Computed values

Compound & Space group & System & Method & Remark & Result \\
\hline
Zr4CuSe4S4 & F-43m & (001) surface, 5.2 Å film & SevenNet-l3i5 (machine-learned potential) & - & surface energy σ 0.37 J m⁻² \\
TaO2 & I41/a & V substituting for Ta, 1 in 8 & HSE06 & doubtful: it includes the strain energy of another functional's geometry & ΔE_sub -1.07 eV \\
triclinic BiTeSe4 & P-1, No. 2 & 2D sheet, 1 monolayer & rVV10 & - & formation energy per atom 0.07 eV/atom \\
CuHg2BS4 & I-4 & - & PET-OMAD-S (machine-learned potential) & - & GH 26.02 GPa; Young's modulus (Voigt–Reuss–Hill average) 70.48 GPa; elastic stiffness coefficient c11 107.4 GPa; elastic stiffness coefficient c12 72.12 GPa; elastic stiffness coefficient c13 70.42 GPa; elastic stiffness coefficient c33 90.03 GPa \\
tetragonal RuPtNiAl3 & P4mm, No. 99 & (1 1 0) slab, slab thickness = 4.3 Å & HISS & doubtful: it includes the strain energy of another functional's geometry & surface energy σ 2.08 J m⁻² \\
tetragonal LaZnSi & I41md, No. 109 & (1 1 0) slab, slab thickness = 4.5 Å & r2SCAN & - & near-Fermi-level density of states (DOS, window half-width ≈ 0.2 eV) 0.608 states/eV per atom \\
trigonal W2Al & P-3m1, No. 164 & (11-20) slab, slab thickness = 8.9 Å & r2SCAN+SOC & - & near-Fermi-level density of states (DOS, window half-width ≈ 0.2 eV) 0.653 states/eV per atom \\
cubic Ba2HoTaO6 & Fm-3m, No. 225 & (1 1 0) slab, slab thickness = 11.9 Å & PBEsol & doubtful: the run may have ended in a false, metastable or unconverged electronic or spin state & electron affinity (EA) 4.21 eV \\
trigonal Pt7Cu2 & P-31m, No. 162 & - & HSE06 & - & near-Fermi-level density of states (DOS, window half-width ≈ 0.4 eV) 0.684 states/eV per atom \\
rhombohedral Nb2CSb & R-3m, No. 166 & - & r2SCAN+D3(BJ) & - & near-Fermi-level density of states (DOS, window half-width ≈ 0.4 eV) 0.612 states/eV per atom \\
orthorhombic HfTiV2O8 & Cmmm, No. 65 & (1 0 0) slab, slab thickness = 9.7 Å & PBEsol & - & electron work function 5.95 eV \\
monoclinic CdTa2O6 & C2/m, No. 12 & - & r2SCAN & - & lattice parameter along the a axis 9.997 angstrom; lattice parameter b 3.799 angstrom; c-axis length 7.075 angstrom; theoretical density 7.833 g/cm^3; average nearest-neighbor distance 1.918 angstrom; angle β between the conventional lattice vectors a and c 115.8 deg \\